Calculated properties

## (010) AgAuPt2 surface (space group C2/m), d_slab = 8.4 Å
DFT-LDA results
work function: 5.17 eV